Simulation summary

According to Boltzmann equation in r2SCAN+rVV10, cadmium thioindate [Fd-3m, no. 227] has an off-diagonal share of the lattice thermal conductivity at 300 K from r2SCAN Boltzmann transport of 6.77 %, a lattice thermal conductivity anisotropy ratio κ_max/κ_min at 300 K (BTE, r2SCAN) of 1.00, a κ_lat along the lowest-conductivity axis (T = 300 K, BTE, r²SCAN) of 6.14 W m⁻¹ K⁻¹, a r2SCAN BTE mode-averaged phonon linewidth normalized by frequency at 300 K of 2.24 % and an isotropically averaged lattice contribution to the thermal conductivity at 300 K (vdW-corrected r2SCAN) of 6.14 W m⁻¹ K⁻¹.
At the Boltzmann equation in r2SCAN level, zinc antimonate [P42/mnm, no. 136] shows an off-diagonal share of the lattice thermal conductivity at 300 K from r2SCAN Boltzmann transport of 1.86 %, a lattice thermal conductivity anisotropy ratio κ_max/κ_min at 300 K (BTE, r2SCAN) of 1.05, a κ_lat along the lowest-conductivity axis (T = 300 K, BTE, r²SCAN) of 19.05 W m⁻¹ K⁻¹, a r2SCAN BTE mode-averaged phonon linewidth normalized by frequency at 300 K of 1.05 % and a mean phonon thermal conductivity at 300 K calculated with the r2SCAN functional of 19.38 W m⁻¹ K⁻¹.
According to Boltzmann equation in r2SCAN, Mg2ZnO3 [P-3m1] has an off-diagonal share of the lattice thermal conductivity at 300 K from r2SCAN Boltzmann transport of 3.99 %, a lattice thermal conductivity anisotropy ratio κ_max/κ_min at 300 K (BTE, r2SCAN) of 1.63, a κ_lat along the lowest-conductivity axis (T = 300 K, BTE, r²SCAN) of 8.80 W m⁻¹ K⁻¹, a r2SCAN BTE mode-averaged phonon linewidth normalized by frequency at 300 K of 1.92 %, a BTE-calculated mean phonon thermal conductivity κ_ph at 300 K using the r²SCAN functional of 12.47 W m⁻¹ K⁻¹ and a r2SCAN orientationally averaged lattice thermal conductivity κ_lat for 20 nm grains at 300 K of 6.45 W m⁻¹ K⁻¹.
At the Boltzmann equation in r2SCAN level, InSiO3 [P-31m] shows an off-diagonal share of the lattice thermal conductivity at 300 K from r2SCAN Boltzmann transport of 1.00 %, a lattice thermal conductivity anisotropy ratio κ_max/κ_min at 300 K (BTE, r2SCAN) of 1.52, a κ_lat along the lowest-conductivity axis (T = 300 K, BTE, r²SCAN) of 19.07 W m⁻¹ K⁻¹, a mean relative phonon linewidth at 300 K (r2SCAN) of 0.9 % and a mean phonon thermal conductivity at 300 K calculated with the r2SCAN functional of 25.63 W m⁻¹ K⁻¹.
At the Boltzmann equation in r2SCAN level, CdGaPS [R3m] shows an off-diagonal share of the lattice thermal conductivity at 300 K from r2SCAN Boltzmann transport of 0.00 %, a lattice thermal conductivity anisotropy ratio κ_max/κ_min at 300 K (BTE, r2SCAN) of 1.29, a κ_lat along the lowest-conductivity axis (T = 300 K, BTE, r²SCAN) of 15.89 W m⁻¹ K⁻¹, a r2SCAN BTE mode-averaged phonon linewidth normalized by frequency at 300 K of 0.70 % and a mean phonon thermal conductivity at 300 K calculated with the r2SCAN functional of 19.0 W m⁻¹ K⁻¹.
According to Boltzmann equation in r2SCAN, AuAsO4 [C2/c, no. 15] has an off-diagonal share of the lattice thermal conductivity at 300 K from r2SCAN Boltzmann transport of 2.80 %, a lattice thermal conductivity anisotropy ratio κ_max/κ_min at 300 K (BTE, r2SCAN) of 3.13, a κ_lat along the lowest-conductivity axis (T = 300 K, BTE, r²SCAN) of 3.99 W m⁻¹ K⁻¹, a r2SCAN BTE mode-averaged phonon linewidth normalized by frequency at 300 K of 1.50 % and a mean phonon thermal conductivity at 300 K calculated with the r2SCAN functional of 8.7 W m⁻¹ K⁻¹.
At the Boltzmann equation in r2SCAN level, ScAl(BO3)2 [R-3, no. 148] shows an off-diagonal share of the lattice thermal conductivity at 300 K from r2SCAN Boltzmann transport of 2.00 %, a lattice thermal conductivity anisotropy ratio κ_max/κ_min at 300 K (BTE, r2SCAN) of 1.15, a κ_lat along the lowest-conductivity axis (T = 300 K, BTE, r²SCAN) of 19.77 W m⁻¹ K⁻¹, a mean relative phonon linewidth at 300 K (r2SCAN) of 0.8 % and a BTE-calculated mean phonon thermal conductivity κ_ph at 300 K using the r²SCAN functional of 21.79 W m⁻¹ K⁻¹.
According to Boltzmann equation in r2SCAN, α-elemental boron [R-3m, no. 166] has an off-diagonal share of the lattice thermal conductivity at 300 K from r2SCAN Boltzmann transport of 0.33 %, a lattice thermal conductivity anisotropy ratio κ_max/κ_min at 300 K (BTE, r2SCAN) of 1.93, a κ_lat along the lowest-conductivity axis (T = 300 K, BTE, r²SCAN) of 89.16 W m⁻¹ K⁻¹, a r2SCAN BTE mode-averaged phonon linewidth normalized by frequency at 300 K of 0.22 %, a BTE-calculated mean phonon thermal conductivity κ_ph at 300 K using the r²SCAN functional of 116.80 W m⁻¹ K⁻¹ and a r2SCAN orientationally averaged lattice thermal conductivity κ_lat for 20 nm grains at 300 K of 15.8 W m⁻¹ K⁻¹. Experimentally, B (phase not stated) has a thermal conductivity of 28.6 W/(m K) (polycrystal, 293 K).
At the Boltzmann equation in r2SCAN level, ordered BeTe0.6Se0.4 [I-4m2, no. 119] shows an off-diagonal share of the lattice thermal conductivity at 300 K from r2SCAN Boltzmann transport of 0.26 %, a lattice thermal conductivity anisotropy ratio κ_max/κ_min at 300 K (BTE, r2SCAN) of 1.87, a r2SCAN phonon thermal conductivity κ_ph in the direction of poorest heat conduction at 300 K of 22.4 W m⁻¹ K⁻¹, a r2SCAN BTE mode-averaged phonon linewidth normalized by frequency at 300 K of 0.34 % and a BTE-calculated mean phonon thermal conductivity κ_ph at 300 K using the r²SCAN functional of 35.35 W m⁻¹ K⁻¹.
According to Boltzmann equation in r2SCAN, beta-Al2TiO5 [Cmcm] has an off-diagonal share of the lattice thermal conductivity at 300 K from r2SCAN Boltzmann transport of 6.70 %, a lattice thermal conductivity anisotropy κ_max/κ_min at 300 K (r2SCAN) of 1.15, a r2SCAN phonon thermal conductivity κ_ph in the direction of poorest heat conduction at 300 K of 11.61 W m⁻¹ K⁻¹, a mean relative phonon linewidth at 300 K (r2SCAN) of 2.4 % and a BTE-calculated mean phonon thermal conductivity κ_ph at 300 K using the r²SCAN functional of 12.47 W m⁻¹ K⁻¹. In experiments on it, the thermal conductivity is 2 W/(m K) (tialite, ceramic, sintered at 1500 C, density only 2.9-3.0 g/cm3).
According to Boltzmann equation in r2SCAN, Sc4In2O9 [P-3c1, no. 165] has an off-diagonal share of the lattice thermal conductivity at 300 K from r2SCAN Boltzmann transport of 6.11 %, a lattice thermal conductivity anisotropy ratio κ_max/κ_min at 300 K (BTE, r2SCAN) of 1.06, a κ_lat along the lowest-conductivity axis (T = 300 K, BTE, r²SCAN) of 9.47 W m⁻¹ K⁻¹, a r2SCAN BTE mode-averaged phonon linewidth normalized by frequency at 300 K of 1.65 %, a BTE-calculated mean phonon thermal conductivity κ_ph at 300 K using the r²SCAN functional of 9.65 W m⁻¹ K⁻¹ and a r2SCAN orientationally averaged lattice thermal conductivity κ_lat for 20 nm grains at 300 K of 2.97 W m⁻¹ K⁻¹.
According to Boltzmann equation in r2SCAN, stannite Cu2ZnGeS4 [I-42m] has an off-diagonal share of the lattice thermal conductivity at 300 K from r2SCAN Boltzmann transport of 2.00 %, a lattice thermal conductivity anisotropy ratio κ_max/κ_min at 300 K (BTE, r2SCAN) of 1.16, a κ_lat along the lowest-conductivity axis (T = 300 K, BTE, r²SCAN) of 8.29 W m⁻¹ K⁻¹, a r2SCAN BTE mode-averaged phonon linewidth normalized by frequency at 300 K of 2.40 % and a mean phonon thermal conductivity at 300 K calculated with the r2SCAN functional of 9.2 W m⁻¹ K⁻¹.